Calculated properties

compound  symmetry  system  method  remark  result
cubic NaBr (100)/hexagonal K3P (0001) stack  -  -  r2SCAN+rVV10  -  ideal work of separation 0.167 J/m²; shortest interfacial contact distance 3.38 Å; potential step due to the interface dipole 0.111 eV
cubic YZn (110)/cubic SrF2 (111) stack  -  -  r2SCAN+rVV10  -  shortest interfacial contact distance 2.23 Å; potential step due to the interface dipole 1.22 eV
Ca3Ir on amorphous Al2O3  -  -  r2SCAN with HSE06 band edges  a learned potential made the glass; doubtful  p-type Schottky barrier height 4.97 eV
orthorhombic Nb2PS  Imm2, #44  -  r²SCAN  -  magnetic moment 0.00 μB/atom
C49-TiSi2 on BeTe(110)  -  -  r2SCAN with HSE06 band edges  this method failed a lab check: a barrier's change between two contacts on one III–V crystal; this method failed a lab check: a barrier's change between two nitrides or other such compounds on Si or Ge  n-type Schottky barrier height 1.64 eV; p-type Schottky barrier height 0.765 eV
cubic cobalt nickel silicide (CoNi3Si8)  Pm-3m, #221  -  r²SCAN  -  magnetic moment 0.00 μB/atom
cubic ZrN (100)/A15 Nb3Au (100) stack  -  -  r2SCAN+rVV10  -  ideal work of separation 2.78 J/m²; shortest interfacial contact distance 2.23 Å; contact potential difference Φ(ZrN) − Φ(Nb3Au) -2.42 eV
orthorhombic tantalum nickel boride (TaNiB)  Pnma, #62  partner: Al(111)  r2SCAN+rVV10  -  r2SCAN+rVV10 work of adhesion Wad with Al(111) 4.01 J/m²; wetting ratio Wad/2γ with Al(111) (r²SCAN+rVV10) 1.83; γ_int with Al(111) (r²SCAN+rVV10) 0.92 J/m²
F-43m AlAs(110) on Fd-3m ZnAl2O4(110)  -  -  r2SCAN+rVV10  -  ideal work of separation 1.64 J/m²; shortest interfacial contact distance 1.80 Å; potential step due to the interface dipole 0.411 eV
film of rhombohedral Sr3P2O8 (01-15) on tetragonal CuGaSe2 (103)  -  -  r2SCAN+rVV10 with HSE06 band edges  -  valence band offset (Sr3P2O8 relative to CuGaSe2) -3.66 eV; conduction band offset (Sr3P2O8 relative to CuGaSe2) 2.52 eV
film of cubic LiCl (100) on orthorhombic Sr2SnS4 (100)  -  -  r2SCAN+rVV10 with HSE06 band edges  -  valence band offset (LiCl relative to Sr2SnS4) -1.96 eV; conduction band offset (LiCl relative to Sr2SnS4) 2.34 eV
trigonal calcium gold oxide (Ca4Au2O9)  P-3c1, #165  -  r²SCAN  -  density 5.65 g/cm3; energy relative to competing phases 185 meV per atom; crystal binding energy relative to isolated atoms 4.40 eV per atom
Fm-3m CaS(100) on P63/mmc MoS2(0001)  -  -  r2SCAN+rVV10  -  ideal work of separation 0.355 J/m²; shortest interfacial contact distance 3.45 Å; potential step due to the interface dipole -0.142 eV
In0.625Al0.375P/Zn0.75Mg0.25Se0.875Te0.125 on In0.25Ga0.75As(110)  -  -  HSE06+SOC  -  valence band offset (In0.625Al0.375P relative to Zn0.75Mg0.25Se0.875Te0.125) 0.247 eV; calculated energy gap of In0.625Al0.375P 2.17 eV; calculated energy gap of Zn0.75Mg0.25Se0.875Te0.125 2.25 eV
trigonal Ni-Zn-Al compound Ni3ZnAl6  P-3m1, #164  -  GGA-PBEsol  -  calculated E_gap 0.00 eV
hexagonal Cd (10-10)/cubic KTaO3 (110) stack  -  -  r2SCAN+rVV10  -  shortest interfacial contact distance 2.22 Å; potential step due to the interface dipole 0.154 eV